Computed values

r²SCAN+rVV10 predicts that MgO:Be (rock salt, 1 Be_Mg in 16 f.u.) (film orientation: (111), biaxial strain: -2%, space group: Cm, No. 8) (remark: not checked against measurements) has a mean bond distance around Mg of 2.067 angstrom, a minimum first-shell bond length R_min of Mg of 2.018 angstrom, an ECN of Mg of 5.9, a maximum Mg displacement from the ideal position of 0.08 angstrom, a mean bond distance around Be of 1.673 angstrom and a minimum first-shell bond length R_min of Be of 1.672 angstrom.